First-principles data

Task: estimate the HSE06 hybrid DFT result for CaCu2S2 [#164].
Answer: volume 17 Å3/atom

Task: estimate the r²SCAN+SOC result for MnB2 [#191] (on the lattice of NbB2).
Answer: net magnetic moment μ 1.1 Bohr magnetons per atom
Measurements on unstrained MnB2 (P6/mmm) find a saturation moment per atom of 0.19 μB (per Mn atom, corrected for Mn3B4 impurity).

Q: What does SevenNet-0 (machine-learned potential) give for Ga3Sc5N7P [#156]?
A: The shear modulus (VRH average) is 39.54 GPa, the modulus of elasticity (Hill average) is 107.9 GPa, the c11 is 184.3 GPa, the c12 is 95.73 GPa, the c13 is 108.5 GPa and the c33 is 201.6 GPa.

Task: estimate the DFT (PBEsol) result for CsHg2TlTe4 [#23] (remark: without LO-TO splitting).
Answer: highest optical phonon frequency at Γ 191 1/cm

Task: estimate the r2SCAN meta-GGA result for KIrS2 [#194].
Answer: conduction-band effective mass 0.43 m_0

Task: estimate the HSE06 hybrid DFT result for Nb6MnMg [#200] (-2.4% uniaxial strain along [111]).
Answer: calculated energy gap 0.0 eV

Q: What does DFT (PBEsol) give for CrHfF6 [#139] (spins alternating (110) planes)?
A: The net magnetic moment μ is 0.0 Bohr magnetons per atom.

Task: estimate the GW (G₀W₀@HSE06) result for AgInTe2 [#4].
Answer: photon energy at which the absorption coefficient reaches 10 μm⁻¹ 1.731 eV, reflectivity at 589 nm 31.23 %, index of refraction n for 589 nm light 3.377, extinction coefficient κ (λ = 589 nm) 0.694, index of refraction n for 193 nm light 1.589 and extinction coefficient κ (λ = 193 nm) 2.125
As measured, AgInTe2 (chalcopyrite, I-42d) has a refractive index of 3.4.